InAu$_{2}$Pd in Fm$\bar{3}$m
functional: r2SCAN-L
average volume per atom: 18 Å³/atom

GaInTe$_{2}$ in P3m1, +2.4% biaxial strain in the (0001) plane, other dimensions held
functional: rVV10
E$_{strained}$ − E$_{unstrained}$: 8.543 meV/atom
mean in-plane normal stress in the tension-positive convention: 1.575 GPa

GeSi7C2 in R3m, -1% biaxial strain in the (0001) plane
functional: PBEsol
remark: without LO-TO splitting
maximum zone-center phonon frequency (no LO-TO splitting): 743 cm^-1

CN in Pnnm, -0.5% uniaxial strain along [010]
functional: optB88-vdW
E$_{strained}$ − E$_{unstrained}$: 0.256 meV/atom
uniaxial normal stress (compression negative): -2.283 GPa

B$_{2}$NP in R3m
functional: HSE06
theoretical direct band gap: 2.298 eV

BaCaBi2O4I2 in Amm2, +3% biaxial strain in the (001) plane, other dimensions held
functional: r2SCAN
theoretical E$_{gap}$: 3.2 eV

InSc$_{2}$Al in Pmmm, on the lattice of MgSc2In
functional: HSE06
theoretical E$_{gap}$: 0.0 eV

InGa$_{2}$Zr in P4/mmm
functional: HSE06
remark: doubtful
mean Fermi velocity ⟨v$_{F}$⟩: 6.860 10⁵ m/s